Calculated properties

compound, symmetry, case, functional, surface formation energy [J/m2]
C4H4BrCsN2O3, P21/c, "(001) surface, ending in H over O", r2SCAN+rVV10, 0.26
UPS, No. 129, "(001) facet, outermost layer S, subsurface U", r2SCAN, 0.45
NbBe2, No. 227, "(100) facet, outermost layer half a layer of Nb, subsurface 2 Be", r2SCAN, 2.56
defect chalcopyrite ZnGa2Te4, -, "(110) facet, outermost layer half a layer of GaTe2, subsurface Te", r2SCAN+rVV10, 0.58
Co2V2O5(SeO3)2, No. 11, "(10-2) facet, outermost layer 2 O (out of V2O2), subsurface O, 2 V (out of V2O2), 4 O, Co2O, Se, O, O2Se, O2Se, O, Se, Co2O, 4 O and V2O2", r2SCAN+U, 0.44
BaAu2Sb2, No. 11, "(11-2) facet, outermost layer Au, subsurface Sb", r2SCAN+rVV10, 0.65
clinosafflorite (CoAs2), -, "(001) facet, outermost layer As, subsurface As and Co", r2SCAN, 1.13
Al12Si, No. 204, "(110) facet, outermost layer half a layer of Si, subsurface Al", r2SCAN, 0.85
Ba2CaTe3, No. 164, "(10-11) facet, outermost layer half a layer of Te, subsurface Ba, Te and Ca", r2SCAN+rVV10, 0.59
Ta5Sb4, No. 87, "(110) facet, outermost layer Sb, subsurface Ta", r2SCAN, 0.77
Mo3S4, No. 2, "(10-1) facet, outermost layer 2 S, subsurface Mo", r2SCAN, 1.02
SrCaPt, Pnma, "(001) surface, ending in Sr over Pt", r2SCAN, 0.60